Simulation summary

PBE0-D3(BJ) run on the gas-phase reaction Cu(NMe2) → Cu + NMe2 (remark: not checked against measurements) finished: bond dissociation enthalpy at 298 K = 168.9 kJ/mol, reaction entropy at 298 K and 1 bar = 131 J/(mol K)
r²SCAN + T-matrix and Boltzmann transport run on zinc-blende InAs (space group F-43m), Sn on As's site, charge -1, no free-carrier scattering, 1e20 defects/cm³, 300 K, relaxation-time approximation (remark: this method missed its lab check on dopants that give free carriers; the defect's scattering is probably a little low; the host's gap nearly or wholly closes in this functional) finished: phonon frequency (below which 50% of the heat is carried) = 0.97 THz, phonon mean free path (below which 50% of the heat is carried) = 360 nm
HSE06 on r²SCAN+rVV10 geometries run on La-doped wurtzite AlN with La on 4.17% of cation sites, stress-free, one quasi-random Al46La2N48 cell (remark: this method missed its lab check) finished: calculated band gap (counting any defect levels) = 4.79 eV
HSE06-D3(BJ)//r²SCAN+rVV10 run on clean m-HfO2(-111), reaction Hf* + 2 BCl3(g) → [2 B in Hf's place, with 2 Cl adsorbed]* + HfCl4(g) at a top Hf atom (originally bonded to 6 O), 1.31 nm² cell (remark: not checked against measurements) finished: reaction energy of the conversion = -4.79 eV
r²SCAN+rVV10 run on freestanding (101)-oriented ZrO2 thin film 8 cation layers thick, cut from the ferroelectric orthorhombic Pca2_1 phase, polar axis c, with 2 × (O replaced by 2 F) on each face per 37 Å² cell (remark: not checked against measurements; includes the effect of the field from its faces' net charge; it may have no barrier to the lower form; only metastable) finished: excess stress per face along the cell's 5.06 Å edge (positive if tensile) = -1.49 N/m, excess stress per face perpendicular to the cell's 5.06 Å edge (positive if tensile) = -0.66 N/m, magnitude of the shear excess stress per face along the cell's 5.06 Å edge = 0.06 N/m
LDA on r²SCAN geometries run on In1 N1 (space group P63mc), slip by 1/3[1-100] on the (0001) plane, in the glide set, with 2×10²⁰ free electrons per cm³ (remark: not checked against measurements) finished: unstable stacking fault energy (relaxed only along the normal) = 1486 mJ/m², fault energy after the whole slip (relaxed only along the normal) = 67.4 mJ/m²
ωB97M-V//PBE0-D3(BJ) run on gas-phase reaction CoHF → Co + HF (remark: not checked against measurements) finished: activation enthalpy at 298 K (one step) = 235.4 kJ/mol, Gibbs energy of activation at 298 K and 1 bar (one step) = 230 kJ/mol, Gibbs energy of activation at 500 K and 1 bar (one step) = 228 kJ/mol, Gibbs energy of activation at 700 K and 1 bar (one step) = 226 kJ/mol
PBEsol ΔSCF on HSE06 geometries run on HfO2 on SiO2 (both amorphous), Si atom (bonded to 3 O at 1.73 to 1.74 Å; 1.8 Å from the defect's centre; 3.2 Å into the amorphous SiO2 from the interface) at an O vacancy (charge -2; 3.1 Å into the amorphous SiO2 from the interface) in a stack (remark: atoms' shifts narrowly missed their lab check; one small model of the interface; the frozen core made Si's shifts 12% too large in test molecules; not converged with the cell's size) finished: core-level Si 2p binding-energy shift (relative to the mean line inside the amorphous SiO2 without the defect) = -3.62 eV, initial-state part of the Si 2p shift (relative to the mean line inside the amorphous SiO2 without the defect) = -2.84 eV
r²SCAN+rVV10 run on polar orthorhombic Hf0.5Zr0.5O2 doped with 6.25% Al (cation-site basis) with both compensating (1.56%) and uncompensated (3.12%) vacancies on the O sites, stress-free, one quasi-random Hf15Zr15Al2O61 cell (remark: not checked against measurements; uncertain, as one strain is very soft) finished: Hill bulk modulus = 201 GPa, Hill shear modulus = 95 GPa
harmonic transition-state theory on rev-vdW-DF2 run on CH2NH* dissociation into CH2N* and H* on the Si-terminated C49-TiSi2(021) surface (a < c < b) (remark: this method missed its lab check on barriers) finished: log10 of the backward rate constant in s⁻¹ (300 °C, per site at unit coverages) = 3.3, log10 of the reaction probability per collision from the gas (300 °C) = 0.0
HSE06 (relaxed in HSE06) run on interstitial Cl in amorphous In-Ga-Zn oxide (In:Ga:Zn = 1:1:2), at a site where it rests at charge -1 as a chloride ion, with Cl bonded to Zn at 2.37 Å, In at 2.68 Å, Fermi level at the conduction band minimum, against ½Cl2 (remark: a learned potential made the glass; not checked against measurements; one site in one model) finished: formation energy (charge -1) = -1.54 eV
RPBE on rescaled r²SCAN geometries run on Cu (space group Fm-3m), isolated 0.89 nm thick (100) slab, 5 atomic layers, 300 K, current along [001] (remark: not checked against measurements) finished: ballistic conductance per width (Fermi level shifted by -0.2 eV) = 11.0 G₀/nm, ballistic conductance per width (Fermi level shifted by -0.1 eV) = 10.9 G₀/nm, ballistic conductance per width (Fermi level shifted by +0.1 eV) = 12.1 G₀/nm, ballistic conductance per width (Fermi level shifted by +0.2 eV) = 12.6 G₀/nm
DFT (r2SCAN) run on amorphous 1:3:6 indium-gallium-zinc oxide, O atom (of a hydroxyl; neighbours Zn at 2.04 Å (which has 5 O), Zn at 2.05 Å (4 O), Ga at 2.11 Å (5 O); H at 0.974 Å; 0.97 Å from the defect) at interstitial H (charge -1; as a hydroxyl; nearest metals Zn at 2.5 Å, Zn at 2.6 Å, Zn at 2.7 Å, Ga at 2.8 Å and Ga at 2.8 Å) (remark: not checked against measurements; a learned potential made the glass; metals trap two of the electrons, and in HSE06 such forms are almost never as stable as charge +1; without the cell's charged background, about 0.2 eV higher per unit of positive charge; with the core hole its sign may differ) finished: initial-state O 1s binding-energy shift (relative to its element's mean in the defect-free film) = 0.85 eV, initial-state O 1s binding-energy shift (relative to the same atom without the defect) = 1.05 eV
PBE0-D3(BJ)//ωB97X-D3(BJ) run on gas-phase reaction MoO2Br2 + SiH3OSiOSiH3 → MoO2(SiBr(OSiH3)2)Br, second reactant: a molecular model of a twofold Si, which is a silylene; surface modeled: silica (remark: not checked against measurements; a species has a lower, rearranged form) finished: reaction enthalpy at 298 K = -134.2 kJ/mol
DFT (LDA) run on wz-ZnO with Mg on 50% of all cation sites, ordered into alternate cation layers along c, stress-free, Zn24Mg24O48 cell, single domain (remark: not checked against measurements) finished: piezoelectric constant e33 = 1.60 C/m², piezoelectric constant e31 = -0.64 C/m², piezoelectric constant e15 = -0.48 C/m², piezoelectric constant e31,f of a clamped film = -1.61 C/m²
r²SCAN on r²SCAN+rVV10 geometries run on amorphous SiN:H containing 20 at.% hydrogen (modeled as Si44N62H26), reaction Si-N + H2 → Si-H + H-N of one molecule with one Si-N bond, at one 1.8 Å bond picked as typical, with the attacked Si bonded to 4 N, and the leaving N to 3 Si at angles of 113° and 140° to the bond (remark: barely checked against measurements; the glass is a bond-switching model; probably about 0.2 eV too low, to judge by coupled cluster on molecules) finished: transition-state energy (relative to the free gas and the empty glass) = 2.57 eV, activation barrier (from the molecule's lowest state beside the bond) = 2.39 eV